First-principles data

crystal; space group; functional; bulk modulus [GPa]
Cu4GeSe8SnZn2; C2; MACE-MPA-0 (machine-learned potential); 56